{"compound": "Cs2Ir5O10", "space_group": "#11", "method": "r2SCAN", "formation energy [eV per atom]": -0.99}
{"compound": "Ag14Sb12O37", "space_group": "Imm2", "method": "r2SCAN", "remark": "the magnetic order is undecided", "magnetic moment [μ_B/atom]": 0.01}
{"compound": "rhombohedral perovskite potassium niobate", "method": "r²SCAN+rVV10", "B0 [GPa]": 136, "observed": "KNbO3 (perovskite, Amm2): bulk modulus = 138 GPa"}
{"compound": "KGd3MgHfO8", "space_group": "#113", "method": "r2SCAN", "formation energy [eV per atom]": -3.37}
{"compound": "NaSr2Th2Os6Si6", "space_group": "#139", "method": "r2SCAN", "formation energy [eV per atom]": -0.65}
{"compound": "CaPd5", "space_group": "#191", "method": "r2SCAN", "B0 [GPa]": 129}
{"compound": "Ba2VS4", "space_group": "#62", "system": "(001) surface plane, slab: large", "method": "the study of adsorption in HSE06 (starting from r²SCAN's structures)", "ΔE_H* (HSE06) [eV]": -0.13}
{"compound": "Cu12Hg5BeIn12S30", "space_group": "#1", "method": "r²SCANh", "average volume per atom [A^3/atom]": 21.6}
{"compound": "LiSrMgGaSe4", "space_group": "#82", "system": "point defect K_Sr", "method": "the study of a defect (r²SCAN, along one configuration coordinate)", "full width at half maximum of the defect emission at 300 K [eV]": 0.45, "HR factor of the defect": 27.9}
{"compound": "Sc3GaB4", "space_group": "#187", "method": "r2SCAN", "shear modulus [GPa]": 102, "elastic modulus (E) [GPa]": 247}
{"compound": "tungsten difluoride dioxide (WO2F2)", "space_group": "#161", "method": "HSE06", "computed band gap [eV]": 5.07}
{"compound": "SrAl2ThO6", "space_group": "Cmcm", "method": "DD-RSH-CAM with spin-orbit coupling", "computed band gap [eV]": 6.93}
{"compound": "ThHf2O6", "space_group": "#62", "method": "HSE06", "average volume per atom [A^3/atom]": 13.4}
{"compound": "Mo2GeN", "space_group": "#194", "method": "r2SCAN", "D_calc [g cm⁻³]": 9.01, "energy relative to competing phases [meV/atom]": 302, "cohesive energy [eV per atom]": 5.03, "DOS(EF) [per eV per atom]": 0.79}
{"compound": "Bi13Te12Se4Cl8", "space_group": "R-3m", "method": "rev-vdW-DF2", "formation energy [eV per atom]": -0.51}
{"compound": "FeHfN2", "space_group": "P3m1", "method": "r2SCAN", "formation energy [eV per atom]": -1.06}
{"compound": "K3La2V3O12", "space_group": "#15", "method": "r2SCAN", "formation energy [eV per atom]": -2.94}
{"compound": "Sr16Ti15PoO48", "space_group": "#148", "method": "HSE06", "formation energy [eV per atom]": -3.16}
{"compound": "LiTaSiO5", "space_group": "P21/c", "method": "r2SCAN", "B0 [GPa]": 135}
{"compound": "Y2RuCu", "space_group": "#225", "method": "r2SCAN", "shear modulus [GPa]": 41, "elastic modulus (E) [GPa]": 108}
{"compound": "SrCa2GeI2", "space_group": "Fddd", "system": "(010) surface, slab: large", "method": "the study of adsorption in HSE06+D4 (starting from r²SCAN+rVV10's structures)", "adsorption energy E_ads of CO calculated using HSE06 with the D4 dispersion correction [eV]": -0.78}
{"compound": "Ca15YBiSi7O32", "space_group": "#6", "method": "a learned potential, on a structure that the potential relaxed and DFT didn't", "V_MLIP (MLIP-relaxed geometry, not DFT-relaxed) [A^3/atom]": 13.83, "MLFF formation energy E_form of the MLFF-optimised structure without DFT re-optimisation [eV per atom]": -3.328, "ΔE_MLIP vs. competing phases (MLIP-relaxed, not DFT-relaxed) [meV/atom]": 45}
{"compound": "In2GaN3", "space_group": "#169", "method": "r2SCAN", "average volume per atom [A^3/atom]": 14.0}
{"compound": "W2NiRhB2", "space_group": "#31", "system": "(120) surface plane, no spin", "method": "r2SCAN", "γ_surf [J/m²]": 2.73}